Calculated properties

Within ωB97X-D3(BJ), gaseous ClO (name: chlorine monoxide) is found to have an O–Cl distance of 1.563 angstrom.